Calculated properties

crystal  symmetry  case  theory  remark  result  observed
CdCN2  R-3m  -  MS-PBEl  doubtful  reciprocal of the direction-averaged inverse hole effective mass 0.713 m₀  -
low cristobalite (O₂Si)  -  -  r2SCAN  -  me* 0.53 m₀  O2Si (amorphous): electron mass = 0.5 m_e (film, tunnelling effective mass, thermally grown thin oxide, Fowler-Nordheim tunnelling)
Y2TaNbO8  I-4  1 + 1 superlattice  PBEsol  -  me* 2.95 m₀  -
TaCoNiAl  F-43m  1 + 1 superlattice  EAM (force field)  -  volume 13.7 Å^3/atom  -
TaNbB4  P6/mmm  2 + 2 superlattice  PBEsol  -  near-Fermi-level density of states (DOS, window half-width ≈ 0.4 eV) 0.339 states/eV per atom; arithmetic mean of the Voigt and Reuss shear moduli 213.2 GPa; isotropic Young's modulus in the Voigt–Reuss–Hill (VRH) scheme 520.3 GPa; single-crystal elastic constant C11 619.0 GPa; single-crystal elastic constant C12 137.2 GPa; single-crystal elastic constant C13 205.8 GPa  -
ordered Al₀.₅Ga₀.₅N  R3m  1 + 1 superlattice  PBEsol  -  elastic Debye temperature θD 724.8 K  -
Sb3Te2  R-3m  -  PET-OMat-S (machine-learned potential)  doubtful: it relaxed to a cell whose proportions differ from the given one's by over 8%  bulk modulus 38 GPa  -
AuGe₂La₂Zn  P6̄m2  -  SOGGA11  -  near-Fermi-level density of states (DOS, window half-width ≈ 0.4 eV) 0.613 states/eV per atom  -